Computed values

With DFT-PBE, we obtain for NiSi in Pmmn (remark: doubtful: it includes the strain energy of another functional's geometry) an energy relative to the Pnma structure of 46.24 meV/atom.